{"compound": "double perovskite Sr2AlNbO6", "method": "r2SCAN+rVV10", "DOS effective mass of electrons m_de [m_0]": 3.41, "electron effective mass in the lightest direction [m_0]": 1.14, "electron effective mass in the heaviest direction [m_0]": 1.14, "energy separation to the next conduction band at the CBM [eV]": 0.00, "density of states effective mass of holes m_dh [m_0]": 5.04, "lowest hole effective mass in any crystal direction [m_0]": 1.76}
{"compound": "Rb3Au3Sb2", "space_group": "R-3m, #166", "system": "temperature: 600, carriers: holes, doping: 19", "method": "r²SCAN", "valence-band deformation potential [eV]": 1.0, "high-frequency dielectric constant used as input to AMSET": 8.1}
{"compound": "Rb2ZrS2Cl2", "space_group": "I4/mmm, #139", "method": "r²SCAN", "volumetric mass density [g/cm3]": 3.17, "cohesive energy E_c [eV per atom]": 4.23}
{"compound": "K2Mg3SiAs4", "space_group": "C222", "method": "r2SCAN+rVV10", "E_form [eV per atom]": -0.67}
{"compound": "Sc3ZrIn2N2", "space_group": "P3m1", "method": "PBEsol with the coupling to phonons", "γ [mJ/(mol K²)]": 11.85}
{"compound": "MgUB2O7", "space_group": "Pbcm, #57", "method": "r²SCAN", "volumetric mass density [g/cm3]": 4.64, "signed distance to the hull of all other phases (positive above) [meV atom⁻¹]": -4, "cohesive energy E_c [eV per atom]": 6.53, "lab value": "density = 4.7 g/cm³ (orthorhombic, X-ray diffraction)"}
{"compound": "Zr2Sn", "space_group": "P4/nmm, #129", "method": "anisotropic Eliashberg theory in PBEsol", "superconducting transition temperature from anisotropic Eliashberg theory [K]": 0.7}
{"compound": "ordered Ba0.5Sr0.5Be2N2", "space_group": "P4/m, #83", "method": "HSE06", "calculated band gap E_g [eV]": 1.64}
{"compound": "CaZn2Se3", "space_group": "Cmc2_1, #36", "method": "PBE", "volumetric mass density [g/cm3]": 4.19, "signed distance to the hull of all other phases (positive above) [meV atom⁻¹]": 100, "cohesive energy E_c [eV per atom]": 3.05}
{"compound": "TlHF2", "space_group": "I4/mcm", "method": "r²SCAN", "ε_∞ (r2SCAN)": 2.94}
{"compound": "BiInTe2", "space_group": "R-3m", "method": "r2SCAN+rVV10", "volumetric mass density [g/cm3]": 7.33, "signed distance to the hull of all other phases (positive above) [meV atom⁻¹]": 43, "cohesive energy E_c [eV per atom]": 2.84, "density of states at the Fermi energy [per eV per atom]": 0.03}
{"compound": "LiCu5Be(BF4)F12", "space_group": "P-1, #2", "method": "r2SCAN+rVV10", "highest magnetic moment on any atom [μB]": 0.76, "saturation magnetic polarisation J_s [T]": 0.00, "E(lowest non-FM order) − E(FM) [meV per magnetic atom]": -20}